First-principles data

## O vacancy with added F near the amorphous HfO2/amorphous SiO2 interface, 0.8 Å deep in a-SiO2, measured from interface 1
HISS results
remark: one site in one model; shallow levels aren't counted
only stable charge state within the gap of amorphous HfO2: 1 e